Crystal & Space group & System & Method & Result \\
\hline
yttrium zirconium nitride YZr₅N₄ & No. 12 & - & r²SCAN & r2SCAN resistivity of a square wire of width 8 nm at 300 K, including any spin-orbit correction 39.0 uOhm cm; Drude momentum relaxation time of electrons at 300 K in r2SCAN, with any spin-orbit coupling correction included 9.5 fs; phonon contribution to the electrical resistivity at 77 K (Ziman formula) 5.27 uOhm cm; bare plasma frequency from the r2SCAN functional, after any correction for spin-orbit effects 3.14 eV; temperature coefficient of the phonon-limited resistivity at 300 K (r2SCAN, with any spin-orbit correction) 0.420 % per K; r2SCAN electrical resistivity anisotropy ratio (max/min, including any SOC correction) 3.68 \\
scandium zirconium oxide Sc₃ZrO & No. 12 & spin-orbit: if heavy & r²SCAN & r2SCAN resistivity of a square wire of width 8 nm at 300 K, including any spin-orbit correction 116.6 uOhm cm \\
Ti4N3 & R-3m & - & r²SCAN & r2SCAN resistivity of a square wire of width 8 nm at 300 K, including any spin-orbit correction 44.4 uOhm cm; Drude momentum relaxation time of electrons at 300 K in r2SCAN, with any spin-orbit coupling correction included 9.3 fs; phonon contribution to the resistivity at 77 K from Ziman's formula with the r2SCAN functional and any spin-orbit coupling (SOC) correction 2.39 uOhm cm; bare plasma frequency from the r2SCAN functional, after any correction for spin-orbit effects 3.64 eV; temperature coefficient of the phonon-limited resistivity at 300 K (r2SCAN, with any spin-orbit correction) 0.458 % per K; r2SCAN electrical resistivity anisotropy ratio (max/min, including any SOC correction) 1.48 \\
intermetallic LiMgIn & No. 63 & spin-orbit: if heavy & r²SCAN & r2SCAN resistivity of a square wire of width 8 nm at 300 K, including any spin-orbit correction 24.2 uOhm cm \\
Sc2ZrN2 & Immm & - & r²SCAN & r2SCAN resistivity of a square wire of width 8 nm at 300 K, including any spin-orbit correction 28.5 uOhm cm; Drude momentum relaxation time of electrons at 300 K in r2SCAN, with any spin-orbit coupling correction included 10.6 fs; phonon contribution to the electrical resistivity at 77 K (Ziman formula) 2.05 uOhm cm; bare plasma frequency from the r2SCAN functional, after any correction for spin-orbit effects 4.09 eV; temperature coefficient of the phonon-limited resistivity at 300 K (r2SCAN, with any spin-orbit correction) 0.447 % per K; r2SCAN electrical resistivity anisotropy ratio (max/min, including any SOC correction) 3.77 \\
CuAsSe & No. 31 & - & r²SCAN & r2SCAN resistivity of a square wire of width 8 nm at 300 K, including any spin-orbit correction 45.8 uOhm cm; Drude momentum relaxation time of electrons at 300 K in r2SCAN, with any spin-orbit coupling correction included 9.4 fs; phonon contribution to the resistivity at 77 K from Ziman's formula with the r2SCAN functional and any spin-orbit coupling (SOC) correction 6.77 uOhm cm; bare plasma frequency from the r2SCAN functional, after any correction for spin-orbit effects 3.75 eV; temperature coefficient of the phonon-limited resistivity at 300 K (r2SCAN, with any spin-orbit correction) 0.353 % per K; ρ_max/ρ_min over crystal directions 1.82 \\
Ti5O & C2/c & - & r²SCAN & r2SCAN resistivity of a square wire of width 8 nm at 300 K, including any spin-orbit correction 132.1 uOhm cm; Drude momentum relaxation time of electrons at 300 K in r2SCAN, with any spin-orbit coupling correction included 10.5 fs; phonon contribution to the resistivity at 77 K from Ziman's formula with the r2SCAN functional and any spin-orbit coupling (SOC) correction 14.69 uOhm cm; bare plasma frequency from the r2SCAN functional, after any correction for spin-orbit effects 2.01 eV; phonon-limited TCR at 300 K 0.379 % per K; r2SCAN electrical resistivity anisotropy ratio (max/min, including any SOC correction) 2.78 \\
Ti2InN & P63/mmc & - & r²SCAN & r2SCAN resistivity of a square wire of width 8 nm at 300 K, including any spin-orbit correction 54.0 uOhm cm; Drude momentum relaxation time of electrons at 300 K in r2SCAN, with any spin-orbit coupling correction included 12.6 fs; phonon contribution to the electrical resistivity at 77 K (Ziman formula) 2.90 uOhm cm; bare plasma frequency from the r2SCAN functional, after any correction for spin-orbit effects 3.40 eV; temperature coefficient of the phonon-limited resistivity at 300 K (r2SCAN, with any spin-orbit correction) 0.424 % per K; r2SCAN electrical resistivity anisotropy ratio (max/min, including any SOC correction) 1.09 \\
barium niobium oxide Ba₂Nb₅O₉ & No. 123 & - & r²SCAN & r2SCAN resistivity of a square wire of width 8 nm at 300 K, including any spin-orbit correction 39.4 uOhm cm; Drude momentum relaxation time of electrons at 300 K in r2SCAN, with any spin-orbit coupling correction included 21.7 fs; phonon contribution to the resistivity at 77 K from Ziman's formula with the r2SCAN functional and any spin-orbit coupling (SOC) correction 1.65 uOhm cm; bare plasma frequency from the r2SCAN functional, after any correction for spin-orbit effects 3.08 eV; phonon-limited TCR at 300 K 0.451 % per K; r2SCAN electrical resistivity anisotropy ratio (max/min, including any SOC correction) 6.37 \\
Y2MgGa2 & P4/mbm & - & r²SCAN & r2SCAN resistivity of a square wire of width 8 nm at 300 K, including any spin-orbit correction 44.2 uOhm cm; Drude momentum relaxation time of electrons at 300 K in r2SCAN, with any spin-orbit coupling correction included 10.1 fs; phonon contribution to the resistivity at 77 K from Ziman's formula with the r2SCAN functional and any spin-orbit coupling (SOC) correction 7.82 uOhm cm; intraband plasma energy at the r2SCAN level 3.23 eV; temperature coefficient of the phonon-limited resistivity at 300 K (r2SCAN, with any spin-orbit correction) 0.356 % per K; r2SCAN electrical resistivity anisotropy ratio (max/min, including any SOC correction) 1.64 \\
intermetallic LaNi₂Rh₃ & No. 191 & - & r²SCAN & r2SCAN resistivity of a square wire of width 8 nm at 300 K, including any spin-orbit correction 32.9 uOhm cm; electron momentum relaxation time at 300 K (Drude model) 8.6 fs; phonon contribution to the resistivity at 77 K from Ziman's formula with the r2SCAN functional and any spin-orbit coupling (SOC) correction 4.43 uOhm cm; intraband plasma energy at the r2SCAN level 4.77 eV; temperature coefficient of the phonon-limited resistivity at 300 K (r2SCAN, with any spin-orbit correction) 0.356 % per K; r2SCAN electrical resistivity anisotropy ratio (max/min, including any SOC correction) 1.05 \\
cobalt germanide CoGe₂ & No. 225 & - & r²SCAN & r2SCAN resistivity of a square wire of width 8 nm at 300 K, including any spin-orbit correction 29.9 uOhm cm; Drude momentum relaxation time of electrons at 300 K in r2SCAN, with any spin-orbit coupling correction included 7.9 fs; phonon contribution to the resistivity at 77 K from Ziman's formula with the r2SCAN functional and any spin-orbit coupling (SOC) correction 2.95 uOhm cm; bare plasma frequency from the r2SCAN functional, after any correction for spin-orbit effects 5.69 eV; temperature coefficient of the phonon-limited resistivity at 300 K (r2SCAN, with any spin-orbit correction) 0.363 % per K; r2SCAN electrical resistivity anisotropy ratio (max/min, including any SOC correction) 1.00 \\
Ti4C3O & R-3m & - & r²SCAN & r2SCAN resistivity of a square wire of width 8 nm at 300 K, including any spin-orbit correction 46.3 uOhm cm; Drude momentum relaxation time of electrons at 300 K in r2SCAN, with any spin-orbit coupling correction included 8.9 fs; phonon contribution to the resistivity at 77 K from Ziman's formula with the r2SCAN functional and any spin-orbit coupling (SOC) correction 2.26 uOhm cm; bare plasma frequency from the r2SCAN functional, after any correction for spin-orbit effects 3.78 eV; temperature coefficient of the phonon-limited resistivity at 300 K (r2SCAN, with any spin-orbit correction) 0.463 % per K; r2SCAN electrical resistivity anisotropy ratio (max/min, including any SOC correction) 2.74 \\
intermetallic LaZnAl & No. 12 & - & r²SCAN & r2SCAN resistivity of a square wire of width 8 nm at 300 K, including any spin-orbit correction 79.4 uOhm cm; Drude momentum relaxation time of electrons at 300 K in r2SCAN, with any spin-orbit coupling correction included 15.5 fs; phonon contribution to the resistivity at 77 K from Ziman's formula with the r2SCAN functional and any spin-orbit coupling (SOC) correction 10.47 uOhm cm; intraband plasma energy at the r2SCAN level 2.31 eV; temperature coefficient of the phonon-limited resistivity at 300 K (r2SCAN, with any spin-orbit correction) 0.357 % per K; r2SCAN electrical resistivity anisotropy ratio (max/min, including any SOC correction) 1.57 \\
intermetallic ScZr₇ & No. 187 & spin-orbit: if heavy & r²SCAN & r2SCAN resistivity of a square wire of width 8 nm at 300 K, including any spin-orbit correction 62.0 uOhm cm \\
YAl2 & Fd-3m & - & r²SCAN & r2SCAN resistivity of a square wire of width 8 nm at 300 K, including any spin-orbit correction 51.9 uOhm cm; Drude momentum relaxation time of electrons at 300 K in r2SCAN, with any spin-orbit coupling correction included 12.5 fs; phonon contribution to the electrical resistivity at 77 K (Ziman formula) 3.21 uOhm cm; bare plasma frequency from the r2SCAN functional, after any correction for spin-orbit effects 3.72 eV; temperature coefficient of the phonon-limited resistivity at 300 K (r2SCAN, with any spin-orbit correction) 0.385 % per K; r2SCAN electrical resistivity anisotropy ratio (max/min, including any SOC correction) 1.00 \\
V3S & I-42m & - & r²SCAN & r2SCAN resistivity of a square wire of width 8 nm at 300 K, including any spin-orbit correction 140.1 uOhm cm; Drude momentum relaxation time of electrons at 300 K in r2SCAN, with any spin-orbit coupling correction included 6.9 fs; phonon contribution to the resistivity at 77 K from Ziman's formula with the r2SCAN functional and any spin-orbit coupling (SOC) correction 19.51 uOhm cm; bare plasma frequency from the r2SCAN functional, after any correction for spin-orbit effects 1.95 eV; temperature coefficient of the phonon-limited resistivity at 300 K (r2SCAN, with any spin-orbit correction) 0.392 % per K; ρ_max/ρ_min over crystal directions 1.91 \\
indium niobium sulfide InNbS₂ & No. 187 & - & r²SCAN & r2SCAN resistivity of a square wire of width 8 nm at 300 K, including any spin-orbit correction 83.0 uOhm cm; Drude momentum relaxation time of electrons at 300 K in r2SCAN, with any spin-orbit coupling correction included 7.0 fs; phonon contribution to the resistivity at 77 K from Ziman's formula with the r2SCAN functional and any spin-orbit coupling (SOC) correction 13.96 uOhm cm; intraband plasma energy at the r2SCAN level 3.14 eV; temperature coefficient of the phonon-limited resistivity at 300 K (r2SCAN, with any spin-orbit correction) 0.358 % per K; r2SCAN electrical resistivity anisotropy ratio (max/min, including any SOC correction) 1.09 \\
intermetallic Ru₂Al₃ & No. 139 & - & r²SCAN & r2SCAN resistivity of a square wire of width 8 nm at 300 K, including any spin-orbit correction 15.5 uOhm cm; Drude momentum relaxation time of electrons at 300 K in r2SCAN, with any spin-orbit coupling correction included 30.0 fs; phonon contribution to the electrical resistivity at 77 K (Ziman formula) 0.91 uOhm cm; bare plasma frequency from the r2SCAN functional, after any correction for spin-orbit effects 4.41 eV; temperature coefficient of the phonon-limited resistivity at 300 K (r2SCAN, with any spin-orbit correction) 0.397 % per K; r2SCAN electrical resistivity anisotropy ratio (max/min, including any SOC correction) 3.31 \\
intermetallic DyGa₃ & No. 221 & - & r²SCAN & r2SCAN resistivity of a square wire of width 8 nm at 300 K, including any spin-orbit correction 28.0 uOhm cm; Drude momentum relaxation time of electrons at 300 K in r2SCAN, with any spin-orbit coupling correction included 5.9 fs; phonon contribution to the electrical resistivity at 77 K (Ziman formula) 3.03 uOhm cm; bare plasma frequency from the r2SCAN functional, after any correction for spin-orbit effects 7.26 eV; temperature coefficient of the phonon-limited resistivity at 300 K (r2SCAN, with any spin-orbit correction) 0.348 % per K; r2SCAN electrical resistivity anisotropy ratio (max/min, including any SOC correction) 1.00 \\
intermetallic MgZr₃ & No. 63 & - & r²SCAN & r2SCAN resistivity of a square wire of width 8 nm at 300 K, including any spin-orbit correction 106.9 uOhm cm; Drude momentum relaxation time of electrons at 300 K in r2SCAN, with any spin-orbit coupling correction included 3.2 fs; phonon contribution to the resistivity at 77 K from Ziman's formula with the r2SCAN functional and any spin-orbit coupling (SOC) correction 33.45 uOhm cm; bare plasma frequency from the r2SCAN functional, after any correction for spin-orbit effects 3.12 eV; phonon-limited TCR at 300 K 0.343 % per K; r2SCAN electrical resistivity anisotropy ratio (max/min, including any SOC correction) 3.39 \\
intermetallic Nb₃Cu & No. 129 & - & r²SCAN & r2SCAN resistivity of a square wire of width 8 nm at 300 K, including any spin-orbit correction 29.1 uOhm cm; Drude momentum relaxation time of electrons at 300 K in r2SCAN, with any spin-orbit coupling correction included 6.3 fs; phonon contribution to the resistivity at 77 K from Ziman's formula with the r2SCAN functional and any spin-orbit coupling (SOC) correction 3.99 uOhm cm; bare plasma frequency from the r2SCAN functional, after any correction for spin-orbit effects 5.53 eV; temperature coefficient of the phonon-limited resistivity at 300 K (r2SCAN, with any spin-orbit correction) 0.361 % per K; ρ_max/ρ_min over crystal directions 2.13 \\
scandium zirconium nitride Sc₂ZrN₃ & No. 71 & - & r²SCAN & r2SCAN resistivity of a square wire of width 8 nm at 300 K, including any spin-orbit correction 22.3 uOhm cm; Drude momentum relaxation time of electrons at 300 K in r2SCAN, with any spin-orbit coupling correction included 13.8 fs; phonon contribution to the electrical resistivity at 77 K (Ziman formula) 0.42 uOhm cm; bare plasma frequency from the r2SCAN functional, after any correction for spin-orbit effects 5.62 eV; temperature coefficient of the phonon-limited resistivity at 300 K (r2SCAN, with any spin-orbit correction) 0.514 % per K; r2SCAN electrical resistivity anisotropy ratio (max/min, including any SOC correction) 1.13 \\
Ti3ZnO & Cmcm & - & r²SCAN & r2SCAN resistivity of a square wire of width 8 nm at 300 K, including any spin-orbit correction 27.3 uOhm cm; Drude momentum relaxation time of electrons at 300 K in r2SCAN, with any spin-orbit coupling correction included 9.6 fs; phonon contribution to the resistivity at 77 K from Ziman's formula with the r2SCAN functional and any spin-orbit coupling (SOC) correction 4.84 uOhm cm; bare plasma frequency from the r2SCAN functional, after any correction for spin-orbit effects 3.37 eV; temperature coefficient of the phonon-limited resistivity at 300 K (r2SCAN, with any spin-orbit correction) 0.396 % per K; ρ_max/ρ_min over crystal directions 4.80 \\
intermetallic Y₃Ru₂Cu & No. 123 & spin-orbit: if heavy & r²SCAN & r2SCAN resistivity of a square wire of width 8 nm at 300 K, including any spin-orbit correction 17.3 uOhm cm \\
barium palladium silicide BaPdSi₂ & No. 59 & - & r²SCAN & r2SCAN resistivity of a square wire of width 8 nm at 300 K, including any spin-orbit correction 28.3 uOhm cm; Drude momentum relaxation time of electrons at 300 K in r2SCAN, with any spin-orbit coupling correction included 11.2 fs; phonon contribution to the resistivity at 77 K from Ziman's formula with the r2SCAN functional and any spin-orbit coupling (SOC) correction 4.04 uOhm cm; intraband plasma energy at the r2SCAN level 4.00 eV; temperature coefficient of the phonon-limited resistivity at 300 K (r2SCAN, with any spin-orbit correction) 0.372 % per K; r2SCAN electrical resistivity anisotropy ratio (max/min, including any SOC correction) 22.55 \\
Zr₈O₃N₂ & No. 166 & spin-orbit: if heavy & r²SCAN & r2SCAN resistivity of a square wire of width 8 nm at 300 K, including any spin-orbit correction 105.2 uOhm cm \\
Sc2BC2 & I4/mmm & - & r²SCAN & r2SCAN resistivity of a square wire of width 8 nm at 300 K, including any spin-orbit correction 19.0 uOhm cm; Drude momentum relaxation time of electrons at 300 K in r2SCAN, with any spin-orbit coupling correction included 16.2 fs; phonon contribution to the resistivity at 77 K from Ziman's formula with the r2SCAN functional and any spin-orbit coupling (SOC) correction 0.92 uOhm cm; bare plasma frequency from the r2SCAN functional, after any correction for spin-orbit effects 3.86 eV; temperature coefficient of the phonon-limited resistivity at 300 K (r2SCAN, with any spin-orbit correction) 0.493 % per K; ρ_max/ρ_min over crystal directions 2.49 \\
barium palladium arsenide Ba₂Pd₆As₅ & No. 139 & - & r²SCAN & r2SCAN resistivity of a square wire of width 8 nm at 300 K, including any spin-orbit correction 60.4 uOhm cm; Drude momentum relaxation time of electrons at 300 K in r2SCAN, with any spin-orbit coupling correction included 3.6 fs; phonon contribution to the resistivity at 77 K from Ziman's formula with the r2SCAN functional and any spin-orbit coupling (SOC) correction 16.68 uOhm cm; bare plasma frequency from the r2SCAN functional, after any correction for spin-orbit effects 4.19 eV; temperature coefficient of the phonon-limited resistivity at 300 K (r2SCAN, with any spin-orbit correction) 0.343 % per K; r2SCAN electrical resistivity anisotropy ratio (max/min, including any SOC correction) 7.43 \\
TiVC2 & R-3m & - & r²SCAN & r2SCAN resistivity of a square wire of width 8 nm at 300 K, including any spin-orbit correction 38.9 uOhm cm; Drude momentum relaxation time of electrons at 300 K in r2SCAN, with any spin-orbit coupling correction included 7.5 fs; phonon contribution to the resistivity at 77 K from Ziman's formula with the r2SCAN functional and any spin-orbit coupling (SOC) correction 1.88 uOhm cm; bare plasma frequency from the r2SCAN functional, after any correction for spin-orbit effects 4.84 eV; temperature coefficient of the phonon-limited resistivity at 300 K (r2SCAN, with any spin-orbit correction) 0.464 % per K; r2SCAN electrical resistivity anisotropy ratio (max/min, including any SOC correction) 1.17 \\
intermetallic Ti₅Rh₆Cu & No. 71 & - & r²SCAN & r2SCAN resistivity of a square wire of width 8 nm at 300 K, including any spin-orbit correction 50.0 uOhm cm; Drude momentum relaxation time of electrons at 300 K in r2SCAN, with any spin-orbit coupling correction included 4.5 fs; phonon contribution to the resistivity at 77 K from Ziman's formula with the r2SCAN functional and any spin-orbit coupling (SOC) correction 18.84 uOhm cm; bare plasma frequency from the r2SCAN functional, after any correction for spin-orbit effects 3.42 eV; phonon-limited TCR at 300 K 0.348 % per K; r2SCAN electrical resistivity anisotropy ratio (max/min, including any SOC correction) 4.55 \\
A15 Mo3Ge & Pm-3n & - & r²SCAN & r2SCAN resistivity of a square wire of width 8 nm at 300 K, including any spin-orbit correction 27.4 uOhm cm; Drude momentum relaxation time of electrons at 300 K in r2SCAN, with any spin-orbit coupling correction included 9.5 fs; phonon contribution to the resistivity at 77 K from Ziman's formula with the r2SCAN functional and any spin-orbit coupling (SOC) correction 1.74 uOhm cm; bare plasma frequency from the r2SCAN functional, after any correction for spin-orbit effects 5.80 eV; temperature coefficient of the phonon-limited resistivity at 300 K (r2SCAN, with any spin-orbit correction) 0.379 % per K; r2SCAN electrical resistivity anisotropy ratio (max/min, including any SOC correction) 1.00 \\